Calculated properties

When the (311) calcium difluoride surface [#225] (11.4 Å thin film) is calculated with r2SCAN meta-GGA, the calculated direct gap Eg,dir is 6.578 eV. Experiment gives bulk CaF2 (fluorite, Fm-3m) a smallest direct gap of 11.7 eV (single crystal, Γ15-Γ1 interband transition, above exciton peak, reflection spectra).